{"formula": "reaction CF3C(O)2CHC(CF3)O* → hfac* + O* on Cu(111)", "case": "hfac: hexafluoroacetylacetonate", "xc": "r2SCAN+rVV10//rev-vdW-DF2", "remark": "not checked against measurements", "energy change of the surface reaction, each species adsorbed on its own [eV]": 0.22}
{"formula": "GaN", "case": "V_Ga–Sn_Ga, net magnetization 1 μB (q = -1), 0 μB (q = -2)", "xc": "DD-r2SCAN", "remark": "such values missed their lab check", "ΔE_rel at q = -1, initial geometry q = -2 [eV]": 0.61, "Huang–Rhys factor in charge state -1, starting from the geometry of charge state -2": 14, "effective phonon energy at charge -1, -1/-2 configuration coordinate [meV]": 38, "ΔE_rel at q = -2, initial geometry q = -1 [eV]": 0.68, "Huang–Rhys factor in charge state -2, starting from the geometry of charge state -1": 14, "effective phonon energy at charge -2, -1/-2 configuration coordinate [meV]": 42}
{"formula": "bare W(110) surface versus an amorphous Si3N4 surface with 4.3 NH2 per nm² and 4.3 NH per nm²", "case": "initial uptake of MoCl5 after the inhibitor thiophene (100 Pa; a layer with a one-molecule gap in each cell wherever it stays), p_precursor = 10 Pa", "xc": "transition-state theory on rev-vdW-DF2//r2SCAN+rVV10 (no better than guessing on published processes)", "remark": "this method missed its lab check on sticking probabilities; first steps on ideal surfaces, not a film's selectivity; one patch of a glass that a learned potential made; the slab has a lower form; this approach missed its lab check on selectivity; uptake on Si3N4 may be too high; uptake on W(110) may be too high", "log10 of the uptake rate ratio of W(110) to Si3N4 at 250 °C": 0.0, "log10 of the uptake rate ratio of W(110) to Si3N4 at 400 °C": 0.5}
{"formula": "InN", "sg": "P63mc, no. 186", "case": "I2-type BSF on (0001)", "xc": "r²SCAN", "normal displacement across the fault (positive for expansion) [angstrom]": 0.038, "fault-induced potential step ΔV (electron potential energy), crossing towards the cation face [eV]": -0.190}